1. Ca2In2O5 (calcium indium oxide) (Pnma): r2SCAN meta-GGA energy of formation -2.41 eV per atom
2. Co4Al2O9 (cobalt aluminum oxide) (P-3c1), temperature: 300: HSE06 hybrid DFT lattice thermal conductivity along c at 300 K by the Boltzmann equation in HSE06 55.63 W/(m K)